DFT results

formula; symmetry; case; method; conduction band minimum below the vacuum level [eV]
Rb2AgVSe4; Fddd; (100) surface, 7.4 Å film; DFT (r2SCAN); 4.05